* Pb2Zn2S3Se in R3m: r2SCAN theoretical Eg (direct) 1.368 eV